| Formula | Symmetry | Method | dE_g/dT near 300 K (fixed lattice, r2SCAN phonons) [meV/K] |
|---|---|---|---|
| chromatite (CaCrO₄) | - | DFT (r2SCAN) | -0.734 |
| CaSeO₃ | P2₁/c | DFT (r2SCAN) | -1.317 |